[DD-PBE0] F_O in low-density a-InGaZnO4 (4.75 g/cm³), first shell of the O site before the defect is introduced: Ga at 1.82 Å, In at 2.07 and 2.17 Å (remark: a learned potential made the glass; not checked against measurements; one site in one model): reaction energy of filling the O vacancy (negative if favourable) (from ½F2, charge 0 when empty and +1 when filled, Fermi level at the conduction band minimum) = -3.35 eV, reaction energy of filling the O vacancy (negative if favourable) (from ½F2, charge +2 when empty and +1 when filled, Fermi level at the conduction band minimum) = -6.67 eV